Simulation summary

a-InGaZnO4 (cooling rate 270 K/ps), O atom (bonded to 3 In and 1 Zn; 3.04 Å from the defect) at an O vacancy holding one H (charge +1; as H on metal; the missing O was bonded to 2 In, 1 Ga and 1 Zn; nearest metals Ga at 1.8 Å, In at 2.2 Å, In at 2.3 Å, Zn at 2.4 Å and In at 3.6 Å)
functional: r2SCAN
remark: such values missed their lab check; a learned potential made the glass
quadrupole coupling C_Q of ¹⁷O: 3.57 MHz
field-gradient asymmetry η: 0.40